Simulation summary

At the transition-state theory on optB88-vdW//r2SCAN+rVV10 (no better than guessing on published processes) level, the initial uptake of MoCl5 after the inhibitor (dimethylamino)trimethylsilane (100 Pa; a layer with a one-molecule gap in each cell wherever it stays) on bare Ru(0001) versus amorphous SiO2 with 4.1 OH per nm² (precursor at 10 Pa) (remark: r2SCAN+rVV10 missed its lab check on sticking probabilities; first steps on ideal surfaces, not a film's selectivity; one patch of a glass that a learned potential made; the slab has a lower form; this approach missed its lab check on selectivity; uptake on Ru(0001) may be too high) shows a log10 of the uptake rate on Ru(0001) over that on SiO2 (250 °C) of 5.6.